{"formula": "CsBa2Bi2O7", "sg": "I4mm", "xc": "r2SCAN meta-GGA", "volume per atom [A^3/atom]": 18}
{"formula": "TiYSbO6", "sg": "P312, trigonal", "xc": "r²SCANh", "volume per atom [A^3/atom]": 12}
{"formula": "TiTeS", "sg": "P3m1", "xc": "r²SCAN+rVV10", "volume per atom [A^3/atom]": 23}
{"formula": "WNiB2", "sg": "Amm2", "xc": "r2SCAN meta-GGA", "volume per atom [A^3/atom]": 9}